DD-r2SCANH with spin-orbit coupling gives orthorhombic CsTaB2O6 (Pmn21) a calculated bandgap of 6.57 eV.